| Formula | Space group | Method | Volume [Å³ per atom] |
|---|---|---|---|
| Mo$_3$WSb$_6$ | Cm, monoclinic | r2SCAN meta-GGA | 21.3 |
| Ti$_2$TaSi$_5$Ge | P1, triclinic | PET-OMAD-S (machine-learned potential) | 14.2 |
| CsTmS2 | R-3m | SevenNet-0 (machine-learned potential) | 28.7 |
| Sr2NH | Fd-3m | vdW-DF3-opt2 | 19.3 |
| Ti2VTa3Ge3 | Amm2 | r2SCAN meta-GGA | 16.0 |
| Zn2Al3MnS8 | R-3m | PET-OMat-S (machine-learned potential) | 18.2 |
| RbMgP | P4/nmm, tetragonal | DFT (PBEsol) | 26.2 |
| Ta$_4$Mo$_2$ZnGa$_3$ | Amm2, orthorhombic | SG4 | 15.7 |